Calculated properties

RPBE ΔSCF on r²SCAN+rVV10 geometries predicts that a surface W atom (bonded to H and 10 W, and to C of the adsorbate; level with the adsorbate-free surface's top heavy atom; one of 4 alike) beside the adsorbed product of the step ZnEt* → Zn* + Et* (earlier: ZnEt2 dissociates at its bond to Et) on uncovered (110) face of tungsten (θ = 0.88 nm⁻²) (remark: its lab check passed, but had no case like this; the product may have lower forms) has an E_B(W 4f7/2) (E_F = 0, calibrated to one experimental line) of 31.23 eV and a W 4f7/2 BE shift from the substrate signal of -0.16 eV.